r²SCAN+rVV10 run on HgGeSe (space group #11), (1 1 0) face finished: work function = 4.1 eV